## distorted form of the adsorbate-free c-TaN(100) surface, surface Ta atom (bonded to 5 N, and to N of the adsorbate; 0.1 Å below the adsorbate-free surface's top heavy atom) beside intact adsorbed N2O, coverage = 0.65/nm2
r2SCAN on r2SCAN+rVV10 geometries results
remark: the thin slab distorts; the surface is metastable, as it has a lower form; at best metastable, as a reacted form is lower
initial-state Bader charge of Ta (no core hole): 2.27 e
net Bader charge of the core-ionized tantalum atom, core-hole charge included: 1.82 e